## Pt5Cu (space group P-62m)
PBEsol results
intrinsic resistivity at 300 K: 30.8 uOhm cm

## RuIrO4 (space group Cmmm)
PBEsol results
intrinsic resistivity at 300 K: 12.4 uOhm cm